First-principles data

Task: estimate the HSE06 (relaxed in HSE06) result for amorphous InGaZnO4 with one O atom replaced by N (at an O site originally bonded to Ga at 1.84 Å, Zn at 1.96 Å, In at 2.19 Å, Fermi level at the conduction band minimum, against ½N2 and ½O2) (remark: a learned potential made the glass; not checked against measurements, and a related check on crystals missed; one site in one model).
Answer: defect formation energy E^f[X^q] for q = 0 4.45 eV

Q: What does optB88-vdW//rev-vdW-DF2 give for CH3C(O)O adsorbed on the Mo(110) surface (remark: the same calculation in rev-vdW-DF2 missed its lab check)?
A: The ΔE_form with CH4, H2O and H2 gases as the energy reference is 0.03 eV.

Task: estimate the rev-vdW-DF2 result for adsorbed SiCl on Rh(211) with preadsorbed Si at 23.4 atoms/nm² (1.07 nm² cell) (remark: this method missed its lab check on clean surfaces; the surface itself rearranges; the layer rearranges into a lower form than its reference; an adsorbed state may be short-lived).
Answer: ΔE_form with SiH4, HCl and H2 gases as the energy reference 1.89 eV and ΔΔE_ads vs. clean surface (positive = weaker binding) 5.55 eV

Task: estimate the r2SCAN+rVV10//rev-vdW-DF2 result for NH adsorbed on the Ir(111) surface (remark: the same calculation in rev-vdW-DF2 missed its lab check).
Answer: formation energy ΔE_f with respect to gaseous NH3 and H2 -0.24 eV

Q: What does rev-vdW-DF2 give for ring-closed CH(SiI)CHCHCHCH adsorbed on the silicon-terminated (110) face of Mo3Si (remark: this method missed its lab check)?
A: The formation energy w.r.t. HI(g) + SiH4(g) + CH4(g) + H2(g) is 3.48 eV.

Q: What does optB88-vdW//rev-vdW-DF2 give for atomic H adsorbed on Al/Ni-terminated NiAl(110) precovered with 7.5 Al(CH3) per nm² (0.94 nm² cell) (remark: the same calculation in rev-vdW-DF2 missed its lab check on clean surfaces)?
A: The ΔE_form, H2(g) reference is -0.03 eV and the ΔΔE_ads vs. clean surface (positive = weaker binding) is 0.22 eV.

Task: estimate the optB88-vdW//rev-vdW-DF2 result for Sc(MeCp)2 adsorbed on Sc/Si-terminated ScSi(010) (axes c < a < b) (remark: the same calculation in rev-vdW-DF2 missed its lab check).
Answer: formation energy, ΔE_form, using solid Sc, CH4 gas and H2 gas as references 8.30 eV

Q: What does HISS give for interstitial C near the interface of SiO2 on the polar faces of 4H-SiC (0.5 Å into the 4H-SiC from interface 1, the Si face, (0001), of 4H-SiC against SiO2, bonded to 2 C + 1 Si at charge +2, bonded to 1 C + 3 Si at charge -2, Fermi level at the VBM of 4H-SiC, against graphite) (remark: one site in one model; a lower state of another sort isn't counted; not checked against measurements)?
A: The E^f (q = -1) is 7.90 eV.

Q: What does rev-vdW-DF2 give for Ta(CH3C(CH2)CH3)(CH3)3Cl adsorbed on Al-terminated Al3Ta(110) (remark: this method missed its lab check)?
A: The formation energy referenced to solid Ta and gas-phase CH4, HCl and H2 is 4.03 eV.

Task: estimate the optB88-vdW//rev-vdW-DF2 result for cyclo[CH(SiCl)CHCHCHCH] adsorbed on Si-terminated hexagonal MoSi2(10-11) (remark: the same calculation in rev-vdW-DF2 missed its lab check).
Answer: formation energy w.r.t. HCl(g) + SiH4(g) + CH4(g) + H2(g) 3.33 eV

Q: What does r2SCAN+rVV10//rev-vdW-DF2 give for CCHCHC(CC)CC adsorbed on the Ru(10-11) surface (remark: the same calculation in rev-vdW-DF2 missed its lab check)?
A: The formation energy ΔE_f with respect to gaseous CH4 and H2 is 9.15 eV.

Q: What does DD-PBE0 give for amorphous Ga-Zn-O (Ga:Zn = 1:2) containing one interstitial O2 molecule (at a site beside a void where it rests at charge 0 as a triplet O2 molecule, with O bonded to no metal, and O bonded to no metal, Fermi level at the conduction band minimum, against O2 gas) (remark: a learned potential made the glass; not checked against measurements, and a related check on crystals missed; without dispersion; one site in one model; includes a lasting rearrangement of the glass)?
A: The defect formation energy E^f[X^q] for q = -1 is 0.11 eV.

Q: What does optB88-vdW//rev-vdW-DF2 give for SiH2Cl adsorbed on Si/Ti-terminated C54-TiSi2(131) (axes a < b < c) (remark: the same calculation in rev-vdW-DF2 missed its lab check)?
A: The ΔE_form with SiH4, HCl and H2 gases as the energy reference is -2.28 eV.

Task: estimate the rev-vdW-DF2 result for SiOC(CH3)(CHC(CH3)(O)) adsorbed on Ru/Si-terminated CsCl-type RuSi(110) (remark: this method missed its lab check).
Answer: formation energy w.r.t. CH4(g) + H2O(g) + SiH4(g) + H2(g) 4.02 eV

Task: estimate the r2SCAN+rVV10//rev-vdW-DF2 result for COOH adsorbed on Cu(111) (remark: the same calculation in rev-vdW-DF2 missed its lab check).
Answer: ΔE_form with H2O, CH4 and H2 gases as the energy reference 2.19 eV

Q: What does RPBE//rev-vdW-DF2 give for Ti(CH3NCH2)(N(CH3)2) adsorbed on Al-terminated γ-TiAl(110) (remark: the same calculation in rev-vdW-DF2 missed its lab check)?
A: The formation energy referenced to solid Ti and gas-phase CH4, NH3 and H2 is 3.32 eV.